Calculated properties

Q: What does LAK on r2SCAN geometries give for an H atom (of a hydroxyl; nearest O at 0.967 and 2.44 Å; its O has Zn at 1.98 Å (which has 5 O), Zn at 2.14 Å (5 O), In at 2.36 Å (6 O)) at interstitial H (charge -1; as a hydroxyl; nearest metals Zn at 2.5 Å, Zn at 2.5 Å, Ga at 2.7 Å, In at 2.9 Å and Ga at 3.0 Å) in InGaZnO4 (amorphous) (remark: such values missed their lab check, which had only other elements; a learned potential made the glass; it may ionize in a larger cell; metals trap two of the electrons, and in HSE06 such forms are almost never as stable as charge +1)?
A: The quadrupole coupling C_Q of ²H is 0.302 MHz and the field-gradient asymmetry η is 0.03.